DFT results

ωB97X-D3(BJ) run on gaseous Al(CF3)⁻, doublet, anion of: (trifluoromethyl)aluminium finished: zero-point energy = 0.329 eV, lowest harmonic frequency = 148 1/cm, max. harmonic vib. freq. = 1128 1/cm
ωB97X-D3(BJ) run on gaseous VO(NH2)2⁺, singlet, cation of: diamidooxovanadium finished: zero-point energy = 1.528 eV, lowest harmonic frequency = 175 1/cm, max. harmonic vib. freq. = 3606 1/cm
ωB97X-D3(BJ) run on gaseous SiMe3(NEt2)⁺, doublet, cation of: (diethylamino)trimethylsilane finished: zero-point energy = 6.871 eV
ωB97X-D3(BJ) run on gaseous CBr3I, name: tribromoiodomethane finished: zero-point energy = 0.199 eV, lowest harmonic frequency = 116 1/cm, max. harmonic vib. freq. = 732 1/cm
ωB97X-D3(BJ) run on gaseous InMeCl, name: chloro(methyl)indium finished: zero-point energy = 0.978 eV, lowest harmonic frequency = 74 1/cm, max. harmonic vib. freq. = 3201 1/cm
ωB97X-D3(BJ) run on gaseous Ru(allyl)(cod)⁺, singlet, cation of: (allyl)(1,5-cyclooctadiene)ruthenium finished: zero-point energy = 7.011 eV
ωB97X-D3(BJ) run on gaseous HfOBr⁻, singlet, anion of: bromooxohafnium finished: zero-point energy = 0.077 eV
ωB97X-D3(BJ) run on gaseous P(O)H, name: hydridooxophosphorus finished: zero-point energy = 0.277 eV
ωB97X-D3(BJ) run on gaseous IrHF, name: fluorohydridoiridium (remark: a ground state's spin is unsure) finished: zero-point energy = 0.221 eV
ωB97X-D3(BJ) run on gaseous ScMe2(OH)⁻, doublet, anion of: hydroxodimethylscandium finished: zero-point energy = 2.119 eV
ωB97X-D3(BJ) run on gaseous Ga(OAc)3⁺, doublet, rearranged, cation of: tris(acetato)gallium finished: zero-point energy = 4.208 eV
ωB97X-D3(BJ) run on gaseous Sn(NHMe)(NEtMe)⁺, doublet, cation of: (ethylmethylamido)(methylamido)tin finished: zero-point energy = 4.441 eV
ωB97X-D3(BJ) run on gaseous TiCp2Cl2, name: dichlorobis(cyclopentadienyl)titanium finished: zero-point energy = 4.785 eV
ωB97X-D3(BJ) run on gaseous SiFCl3⁺, doublet, cation of: trichlorofluorosilane finished: zero-point energy = 0.229 eV, lowest harmonic frequency = 133 1/cm, max. harmonic vib. freq. = 1035 1/cm
ωB97X-D3(BJ) run on gaseous TiF4(OH2)⁻, doublet, in loosely held pieces, anion of: aquatetrafluorotitanium finished: zero-point energy = 0.882 eV, lowest harmonic frequency = 35 1/cm, max. harmonic vib. freq. = 3807 1/cm
ωB97X-D3(BJ) run on gaseous Ni(PF3)3⁺, doublet, cation of: tris(trifluorophosphine)nickel finished: zero-point energy = 0.879 eV